Computed values

1. ScSb5Se3Te6 (P1): HISS+SOC calculated largest spacing between adjacent energy levels near the Fermi level 0.711 eV, calculated highest occupied to lowest unoccupied eigenvalue gap 0.711 eV
2. Zr$_{4}$C$_{2}$O (#2), N$_{\mathrm{C}}$, 1 of 10 replaced: PBEsol DOS within ~0.4 eV of E$_{F}$ 0.349 states/eV per atom